First-principles data

Co3Pt (Pm-3m) (at 5 GPa) was studied in DFT (PBEsol) (remark: without LO-TO splitting), where its highest Γ-point phonon frequency equals 236 cm-1.

NaTi3Se6 (P-3m1) was studied in GFN1-xTB (tight binding) (remark: doubtful: it relaxed to a cell whose proportions differ from the given one's by over 8%; without LO-TO splitting), where its highest Γ-point phonon frequency equals 284 cm-1.

tetragonal HfZrO4 (hafnium zirconium oxide) (P-4m2, #115) (+0.75% biaxial strain parallel to (001)) was studied in DFT-LDA (remark: without LO-TO splitting), where its highest Γ-point phonon frequency equals 668 cm-1.

B2 MgAu was studied in DFT (PBE) (remark: without LO-TO splitting), where its highest Γ-point phonon frequency equals 189 cm-1.

Within PET-OMAD-S (machine-learned potential), trigonal Hg3 S1 Te2 (P3m1, #156) ([0001] axis strained uniaxially by -0.75%) (remark: without LO-TO splitting) is found to have a highest Γ-point phonon frequency of 240 cm-1.

Within PET-OMAD-S (machine-learned potential), orthorhombic InGaAlAs3 (indium gallium aluminum arsenide) (Imm2, #44) (remark: without LO-TO splitting) is found to have a highest Γ-point phonon frequency of 353 cm-1.

cubic CsPbF3 (Pm-3m, #221) (+1.5% biaxial strain parallel to (001)) was studied in MACE-MPA-0 (machine-learned potential) (remark: without LO-TO splitting), where its highest Γ-point phonon frequency equals 145 cm-1.

tetragonal NbVC2 (niobium vanadium carbide) (P4/mmm, #123) was studied in DFT (PBEsol) (remark: without LO-TO splitting), where its highest Γ-point phonon frequency equals 679 cm-1.